Calculations on the reaction O-InEt2* + O3 → O-InEt(OOOEt)* (oxidant's insertion; following O-H* + InEt3 → O-InEt2* + C2H6; the grafted In is bonded to one O and one OH of the surface) on hydroxylated (101) surface of α-cristobalite SiO2, 4.9 OH nm⁻², all single silanols (slab model with a 1.63 nm² lateral cell) with HSE06-D3(BJ)//r2SCAN+rVV10 (remark: not checked against measurements; its electronic state is in doubt; one determinant describes ozone poorly) yield a transition state energy with respect to the isolated reactants of -0.66 eV and a reverse reaction barrier of 2.44 eV. With r2SCAN on r2SCAN+rVV10 geometries, we obtain for the reaction Se-Se + H2S → Se-SH + H-Se of one molecule with one Se-Se bond in amorphous-phase GeSe2 (at one 2.36 Å bond picked as typical, with the attacked Se bonded to 1 Se and 1 Ge, and the leaving Se to 1 Ge and 1 Se at an angle of 98° to the bond) (remark: barely checked against measurements; a learned potential made the glass; other bonds change too; probably about 0.2 eV too low, to judge by coupled cluster on molecules; the highest of 2 saddles) a TS energy (relative to the isolated molecule and bare glass) of 2.04 eV and a barrier to reaction from the molecule's energetically most favourable state beside the bond of 1.95 eV.